First-principles data

| formula | space group | system | functional | remark | result |
|---|---|---|---|---|---|
| B2 BeCu | - | - | DFT-LDA | - | density of states within about 0.4 eV of the Fermi level 0.253 states/eV per atom |
| MgZr2N3 | Pnma | Cu substituting for Mg, 1 in 8 | GGA-PBEsol | - | density of states within about 0.4 eV of the Fermi level 0.162 states/eV per atom |
| Y8As4PSe3 | R-3m | neutral Se vacancy, 32-atom cell | r2SCAN meta-GGA | - | density of states within about 0.4 eV of the Fermi level 0.307 states/eV per atom |
| Fe₃Pd₄Co | #139 | - | HISS | doubtful: the run may have ended in a false, metastable or unconverged electronic or spin state | density of states within about 0.4 eV of the Fermi level 0.329 states/eV per atom; spin polarisation near the Fermi level -44.53 %; largest spin moment on one atom 3.523 μB |